Calculations on Ir_2 on Cl-terminated Si(100)-(2×1), one Cl per dimer atom (energetically lowest form found, including reactive binding to the surface) with rev-vdW-DF2 (remark: the same calculation in r2SCAN+rVV10 missed its lab check; an atom lies within the surface; the lowest form lies wholly beneath the top layer; it reacts with the surface, and a lower structure may well be missing) yield a binding energy per atom against isolated adatoms (positive if bound) of 0.75 eV and an energy per atom relative to the bulk metal of 0.92 eV.